Calculated properties

The ligand transfer F* + HI → I* + HF, which hands I to a top Zn atom (originally bonded to 4 F and 1 O) on fluorinated hexagonal wurtzite (P6_3mc) ZnO(10-10) with 11.9 F/nm² (lateral cell area of 1.34 nm²) was studied in r2SCAN+rVV10 (remark: the surface is metastable, as it has a lower form), where its q_TS(Zn) of the reacting atom (Bader) equals 1.46 e, its q_TS(F) of the reacting atom (Bader) equals -0.73 e, its q_TS(H) of the reacting atom (Bader) equals 0.39 e and its q_TS(I) of the reacting atom (Bader) equals -0.30 e.